Calculated properties

- ferroelectric orthorhombic HfO2, yttrium-for-hafnium substitution neighboring a hydrogen interstitial (Y_Hf–H_i), charge state +1, C1 symmetry: r²SCAN H–O bond length at the defect 0.972 Å, H···O distance from the defect H atom to the nearest acceptor it points toward 1.984 Å, net μ_spin 1 μ_B
- HfSiO4 (I41/amd), Ta on Si's site: r²SCAN (remark: the spin is unsure) local magnetic moment on the Ta atom in charge state -2, within its PAW sphere 0.64 μ_B, local magnetic moment on the Ta atom in charge state -4, within its PAW sphere 0.43 μ_B
- free-standing (-111) slab of monoclinic (P21/c) ZrO2 with 6 cation layers, bare, 1 Ce replacing Zr per 44 Å² cell, dopants in the outermost cation layer of the film: PBEsol on r²SCAN+rVV10 geometries (remark: not checked against measurements) E_sol(Ce) per Ce, fluorite CeO2 absorbed, monoclinic ZrO2 expelled -0.111 eV per Ce, Δ(E_vac,near − E_vac,far) on doping (faces near to and far from the dopants) -0.36 eV
- IrSi (Pnma, orthorhombic), vacancy-assisted manganese migration, Ir-substitutional, in a pair with V_Ir, axes chosen so that c > a > b: optB86b-vdW on r²SCAN geometries (remark: not checked against measurements) solute–vacancy binding enthalpy at 0 K (positive when the pair is bound) 0.01 eV
- the first transition state in the aqueous cleavage of the Si-N bond of SiF3-N(SiH3)2 (a cluster model of silicon nitride) by acid hydrolysis with H3O⁺, 6 further explicit waters, etchant at 1 mol/L, associative path; at this point: Si-O forms: B3LYP-D4/C-PCM Si–N(leaving group) distance 1.692 Å, magnitude of the unstable-mode frequency 123 cm-1, d(Si–O) of the forming bond 2.300 Å, attack angle relative to the bond to the leaving group 88 deg
- gas-phase reaction Ti(N(CH3)2)4 + Si(NH2)4 → Ti(N(CH3)2)3(NH2) + Si(NH2)3(N(CH3)2), second reactant: a molecular model of an amino group; surface modeled: silicon nitride: ωB97M-V//ωB97X-D3(BJ) (remark: not checked against measurements) 298 K reaction enthalpy 12.3 kJ mol⁻¹, Gibbs free energy change for the reaction at 100 °C and 1 bar 1.4 kJ mol⁻¹, Gibbs free energy change for the reaction at 200 °C and 1 bar -1.8 kJ mol⁻¹, Gibbs free energy change for the reaction at 300 °C and 1 bar -5.0 kJ mol⁻¹, Gibbs free energy change for the reaction at 400 °C and 1 bar -8.3 kJ mol⁻¹
- thermal ALD growth of Rh on the Rh(100) surface with (η5-C5H5)Rh(η4-C4H6), O2 and H2 pulsed in that order, doses: 10 Pa for 2 s then 100 Pa for 10 s then 100 Pa for 10 s, with 5 s purges: a mean-field microkinetic model on r²SCAN+rVV10//rev-vdW-DF2 (worse than guessing on published processes) (remark: this model missed its lab check; the precursor already loosens a ligand as it lands; the model has no sink for the precursor's carbon, so any that stays limits growth; saturation is unsure, as dense layers rebuild the surface; self-limited growth) net Rh loading per cycle at T = 200 °C 3.1 atoms/nm², net Rh loading per cycle at T = 300 °C 2.1 atoms/nm², net Rh loading per cycle at T = 400 °C 1.8 atoms/nm²
- isolated W adatom on strained Cu(110) (in-plane εxx = εyy = −3%): transition-state theory on r²SCAN+rVV10 (remark: not checked against measurements; the adatom is metastable, as it's lower once it enters or rearranges the surface; the adatom is partly embedded, or the surface buckles under it; the prefactor is assumed, and may be tenfold off) single-path hopping rate in the most favorable direction at 25 °C 260000 s⁻¹, single-path hopping rate in the most favorable direction at 100 °C 7.9e+06 s⁻¹, single-path hopping rate in the most favorable direction at 250 °C 3.9e+08 s⁻¹, single-path hopping rate in the most favorable direction at 400 °C 3.4e+09 s⁻¹